First-principles data

dried amorphous SiO2 with 1.4 × 10¹⁴ free OH/cm² and strained, exposed surface Si, reaction Si2H6 → SiH2(SiH3)* + H* (opening one of the surface's Si-O bonds), supercell area of 1.45 nm² by ωB97M-V//r2SCAN+rVV10 (remark: r2SCAN+rVV10 missed its lab check on barriers; a lower, reacted state exists; one patch of a glass that a learned potential made; the slab has a lower form) -> energy barrier with respect to the adsorbed state 0.42 eV
Si(111), with one H on each top Si atom, etch step (*Si)GeHCl2 → *SiH + GeCl2(g) (GeCl2 leaving), 1.15 nm² cell by r2SCAN+rVV10 (remark: this method missed its lab check on barriers) -> energy barrier 1.59 eV, reverse barrier from the adsorbed products 1.04 eV